Computed values

HSE06 gives a Cu2HfS3(1 0 0) slab in P2_1/m, no. 11 (12.1 Å thick) a valence band maximum below the vacuum level of 5.52 eV. PET-OMat-S (machine-learned potential) predicts that Co3AgPd2Sb6 in R-3, no. 148 has an enthalpy of formation of -0.20 eV/atom. r²SCAN gives a Ti5Pt4Pd(1 1 0) slab in P4/mmm, no. 123 (5.9 Å thick) a calculated bandgap of 0.00 eV. r²SCAN+SOC gives a Pd5Sn(1 1 0) slab in Cmme, no. 67 (4.5 Å thick) a calculated bandgap of 0.00 eV.